DFT results

[r2SCAN] TiV2Cr [Immm, no. 71]: computed band gap E_g = 0.00 eV
[HSE06] Ba6Hf5S16 [I4/mmm, no. 139]: computed band gap E_g = 1.34 eV
[r2SCAN+rVV10] Cs3RbK2Cl6 [C2/m]: computed band gap E_g = 5.50 eV
[HSE06] RhAuIn2 [P4/mmm, no. 123]: computed band gap E_g = 0.00 eV